Simulation summary

formula; case; functional; remark; result
amorphous InGaZnO4 of low density (5.24 g/cm³); "O atom (bonded to 2 In and 2 Zn; 3.02 Å from the defect) at an O vacancy holding one H (charge +1; as H on metal; the missing O was bonded to 2 In and 1 Zn; nearest metals In at 2.0 Å, In at 2.1 Å, Zn at 2.2 Å, Zn at 3.1 Å and Ga at 3.2 Å)"; HSE06 on r²SCAN geometries; "such values missed their lab check; a learned potential made the glass; the sign means little, as η is near 1"; C_Q (e²qQ/h) of ¹⁷O -4.28 MHz
amorphous ternary oxide containing indium and zinc in a mole ratio of 1 to 3; O atom (bonded to 4 Zn at 1.93 to 2.03 Å), pristine, quenched model 3; LAK on r²SCAN geometries; "such values missed their lab check; a learned potential made the glass"; C_Q (e²qQ/h) of ¹⁷O 2.66 MHz
amorphous In-Ga-Zn oxide (In:Ga:Zn = 4:2:3); "O atom (bonded to 2 Ga and 2 Zn; 3.98 Å from the defect) at interstitial H (charge -1; as a hydroxyl; nearest metals Zn at 2.4 Å, Zn at 2.6 Å, Ga at 2.7 Å, In at 2.8 Å and In at 2.8 Å)"; HSE06 on r²SCAN geometries; "such values missed their lab check; a learned potential made the glass; metals trap two of the electrons, and in HSE06 such forms are almost never as stable as charge +1"; C_Q (e²qQ/h) of ¹⁷O -2.93 MHz
a-InGaZnO (In:Ga:Zn = 3:1:2); "O atom (bonded to 3 In and 1 Ga; to 2 In and 1 Ga without the defect; 2.72 Å from the defect) at an O vacancy holding one H (charge +1; as H on metal; the missing O was bonded to 4 In; nearest metals In at 2.0 Å, In at 2.3 Å, In at 2.4 Å, In at 2.4 Å and In at 3.4 Å)"; LAK on r²SCAN geometries; "such values missed their lab check; a learned potential made the glass; the structure isn't a minimum in HSE06; includes a lasting rearrangement of the glass; the sign means little, as η is near 1"; C_Q (e²qQ/h) of ¹⁷O -2.27 MHz
amorphous In-Ga-Zn oxide (In:Ga:Zn = 2:2:1); "O atom (bonded to 1 In and 2 Ga; 2.33 Å from the defect) at interstitial H (charge +1; as a hydroxyl; nearest metals Ga at 2.5 Å, In at 2.7 Å, Ga at 2.8 Å, Zn at 2.8 Å and In at 2.9 Å)"; DFT-r2SCAN; "such values missed their lab check; a learned potential made the glass; the sign means little, as η is near 1"; "C_Q (e²qQ/h) of ¹⁷O -4.93 MHz; asymmetry ηQ of the quadrupole coupling tensor 0.92"
amorphous form of Ga₂O₃; O atom (bonded to 3 Ga at 1.86 to 1.94 Å) (the lower in coupling of 2 such), pristine, quenched model 4; HSE06 on r²SCAN geometries; "such values missed their lab check; a learned potential made the glass"; C_Q (e²qQ/h) of ¹⁷O 6.03 MHz
a-InGaZnO (In:Ga:Zn = 3:1:1); "O atom (bonded to 2 In, 1 Ga and 1 Zn; 3.55 Å from the defect) at an O vacancy (charge +2; the missing O was bonded to 2 In and 2 Zn; nearest metals Zn at 2.2 Å, Zn at 2.7 Å, In at 2.9 Å, Ga at 3.1 Å and Ga at 3.1 Å)"; HSE06 on r²SCAN geometries; "such values missed their lab check; a learned potential made the glass"; C_Q (e²qQ/h) of ¹⁷O -2.80 MHz
a-InGaZnO (In:Ga:Zn = 1:1:2); "O atom (bonded to 1 In and 2 Ga; 3.03 Å from the defect) at an O vacancy holding one H (charge -1; as H on metal; the missing O was bonded to 2 Ga and 1 Zn; nearest metals Ga at 1.6 Å, Zn at 2.0 Å, In at 3.0 Å, Zn at 3.2 Å and Zn at 3.4 Å)"; DFT-r2SCAN; "such values missed their lab check; a learned potential made the glass; it may ionize in a larger cell; metals trap two of the electrons, and in HSE06 such forms are almost never as stable as charge +1; includes a lasting rearrangement of the glass"; "C_Q (e²qQ/h) of ¹⁷O 5.82 MHz; asymmetry ηQ of the quadrupole coupling tensor 0.46"
amorphous ternary oxide containing indium and gallium in a mole ratio of 1 to 1; "O atom (bonded to 2 In and 1 Ga; 2.35 Å from the defect) at interstitial H (charge +1; as a hydroxyl; nearest metals Ga at 2.5 Å, Ga at 2.6 Å, In at 2.7 Å, In at 3.0 Å and In at 3.0 Å)"; DFT-r2SCAN; "such values missed their lab check; a learned potential made the glass"; "C_Q (e²qQ/h) of ¹⁷O 3.34 MHz; asymmetry ηQ of the quadrupole coupling tensor 0.49"
a-InGaZnO (In:Ga:Zn = 5:1:6); O atom (bonded to 2 In and 2 Zn at 2.01 to 2.29 Å), pristine, quenched model 3; LAK on r²SCAN geometries; "such values missed their lab check; a learned potential made the glass"; C_Q (e²qQ/h) of ¹⁷O -3.05 MHz
a-InGaZnO (In:Ga:Zn = 1:3:2); "O atom (bonded to 1 In, 1 Ga and 1 Zn; 2.87 Å from the defect) at an O vacancy holding one H (charge -1; as H on metal; the missing O was bonded to 2 In, 1 Ga and 1 Zn; nearest metals In at 2.0 Å, In at 2.2 Å, Ga at 2.2 Å, Zn at 2.3 Å and Ga at 3.5 Å)"; HSE06 on r²SCAN geometries; "such values missed their lab check; a learned potential made the glass; metals trap two of the electrons, and in HSE06 such forms are almost never as stable as charge +1"; C_Q (e²qQ/h) of ¹⁷O 4.79 MHz
amorphous ternary oxide containing indium and gallium in a mole ratio of 3 to 1; "O atom (bonded to 4 In; 2.69 Å from the defect) at interstitial H (charge +1; as a hydroxyl; nearest metals Ga at 2.3 Å, In at 2.6 Å, In at 2.8 Å, In at 3.0 Å and In at 3.0 Å)"; DFT-r2SCAN; "such values missed their lab check; a learned potential made the glass"; "C_Q (e²qQ/h) of ¹⁷O 1.88 MHz; asymmetry ηQ of the quadrupole coupling tensor 0.62"